{"compound": "BeZnS2", "space_group": "P-4m2", "system": "+1.5% biaxial strain in the (001) plane", "method": "WC", "mean atomic volume [Å3/atom]": 16.9}
{"compound": "trigonal Ta2CB", "space_group": "P-3m1", "method": "SevenNet-l3i5 (machine-learned potential)", "lowest optical phonon frequency at Γ (imaginary shown as negative) [cm^-1]": 58.68}
{"compound": "HgSc4As4Se", "space_group": "R3m", "system": "-1.5% uniaxial strain along [11-20]", "method": "revPBE0+SOC", "calculated bandgap energy [eV]": 2.68}
{"compound": "tetragonal YAg3P", "space_group": "P4mm", "method": "PET-OMat-S (machine-learned potential)", "bulk modulus K [GPa]": 75}
{"compound": "hexagonal Ni2Ir", "space_group": "P-6m2", "method": "GGA-PBEsol", "bulk modulus K [GPa]": 268}
{"compound": "orthorhombic ordered Cd0.75Zn0.25Te0.75S0.25", "space_group": "Pmm2", "system": "-1% strain applied along the [001] axis", "method": "Stillinger-Weber (force field)", "remark": "without LO-TO splitting", "top zone-centre optical mode [cm^-1]": 389}
{"compound": "rhombohedral Hg3Zn4Se7", "space_group": "R3", "method": "LDA", "remark": "doubtful: it includes the strain energy of another functional's geometry", "ΔEf [eV/atom]": -0.43}
{"compound": "orthorhombic Ti3VC2N2", "space_group": "Cmmm", "method": "HSE06", "electronic DOS in a window of about ±0.2 eV centered on the Fermi energy [states/eV per atom]": 0.363}
{"compound": "monoclinic SnWMoS6", "space_group": "Cm", "method": "LDA", "remark": "doubtful: the gap is so narrow that the bands may be inverted", "electron band mass [m₀]": 0.86}
{"compound": "rhombohedral In7P2As4Sb", "space_group": "R3m", "method": "r2SCAN+D3(BJ)", "mean atomic volume [Å3/atom]": 28.2}
{"compound": "monoclinic SnGe2", "space_group": "C2/m", "method": "vdW-DF-cx", "electronic DOS in a window of about ±0.4 eV centered on the Fermi energy [states/eV per atom]": 0.110}
{"compound": "SrBaNI", "space_group": "P-6m2", "method": "PET-OMat-S (machine-learned potential)", "bulk modulus K [GPa]": 37}
{"compound": "orthorhombic RbZnAuS2", "space_group": "Cmme", "method": "MVS", "remark": "doubtful", "harmonic mean of the directional hole effective masses [m₀]": 0.502}
{"compound": "Au3Cu2", "space_group": "Immm", "method": "rev-vdW-DF2", "remark": "doubtful: it includes the strain energy of another functional's geometry", "ΔEf [eV/atom]": -0.04}
{"compound": "monoclinic Ba8PdPtP2", "space_group": "C2/m", "method": "r²SCAN", "ΔEf [eV/atom]": -0.78}
{"compound": "hexagonal ZrNiSi", "space_group": "P-62m", "method": "HSE06", "electronic DOS in a window of about ±0.2 eV centered on the Fermi energy [states/eV per atom]": 0.316}
{"compound": "Ta10MoW", "space_group": "C2/m", "system": "+1.5% biaxial strain in the (001) plane, other dimensions held", "method": "r²SCAN", "remark": "without LO-TO splitting", "top zone-centre optical mode [cm^-1]": 196}
{"compound": "tetragonal RhCu", "space_group": "P4/mmm", "method": "r²SCAN", "bare c-axis plasma frequency ωp,c [eV]": 6.164, "orientation-averaged ρλ product [10⁻¹⁶ Ω m²]": 6.295, "basal-plane resistivity scaling figure of merit (ρ0λ) [10⁻¹⁶ Ω m²]": 5.717, "c-axis resistivity–mean free path product [10⁻¹⁶ Ω m²]": 7.892}
{"compound": "orthorhombic WAlO4", "space_group": "Cmmm", "system": "-4.5% strain applied along the [001] axis", "method": "r²SCAN", "electronic DOS in a window of about ±0.2 eV centered on the Fermi energy [states/eV per atom]": 0.154, "strain energy [meV per atom]": 27.90, "σ (uniaxial, tension positive) [GPa]": -20.94}
{"compound": "trigonal Na2ThAs2", "space_group": "P-3m1", "method": "PET-OMat-S (machine-learned potential)", "bulk modulus K [GPa]": 42}
{"compound": "tetragonal BaMoO4", "space_group": "I4_1/amd", "method": "GGA-PBEsol", "ΔEf [eV/atom]": -2.61, "observed": "BaMoO4 (I41/a): formation enthalpy = -1545.6 kJ/mol, or -2.6698 eV/atom (precipitated)"}
{"compound": "MgCdSn2Sb4", "space_group": "I-4", "method": "PET-OMat-S (machine-learned potential)", "lowest optical phonon frequency at Γ (imaginary shown as negative) [cm^-1]": 29.75}
{"compound": "triclinic Mg6SO3Se2", "space_group": "P1", "method": "HSE06", "calculated lowest direct bandgap [eV]": 2.848}
{"compound": "Ba2CuO2F2", "space_group": "I4/mmm", "system": "+5.4% shear strain between [110] and [001]", "method": "SevenNet-l3i5 (machine-learned potential)", "lowest optical phonon frequency at Γ (imaginary shown as negative) [cm^-1]": 81.30}